Calculations on ErCoSn in Pnma with PBE yield a density of 9.72 g/cm³, an energy above competing phases of 5 meV/atom and a states at Fermi level of 0.81 per eV per atom.
Calculations on YMn₂Co₃ in P6/mmm with r2SCAN yield a density of 6.96 g/cm³, a cohesive energy of 4.21 eV/atom and a states at Fermi level of 0.63 per eV per atom.
Calculations on TaMoTcTe₆ in P1 with r²SCAN+rVV10 yield a density of 8.07 g/cm³, an energy above competing phases of -5 meV/atom and a cohesive energy of 4.36 eV/atom.
Calculations on K₂MnO₃ in Cmcm with r²SCAN+U yield a density of 3.00 g/cm³ and an energy above competing phases of 81 meV/atom. Measurements on K2MnO3 (phase not stated) find a density of 3.071 g/cm³ (298 K).